Calculated properties

## interface model of orthorhombic Hf0.5Zr0.5O2(100) on a-SiO2, O vacancy with added Cl (charge 0; spin moment 1 μB; 0.6 Å into the orthorhombic Hf0.5Zr0.5O2 from the interface; nearest its centre are Cl at 0.0 Å, Zr at 2.4 Å and Hf at 2.5 Å) in a stack
PBEsol on HSE06 geometries results
remark: atoms' shifts narrowly missed their lab check; one small model of the interface; the alloy is an ordered stand-in
O 1s ΔBE due to the defect (initial state, single atom, r = 3.1 Å from the defect centre): 0.06 eV
Zr 3d ΔBE due to the defect (initial state, single atom, r = 3.1 Å from the defect centre): 0.03 eV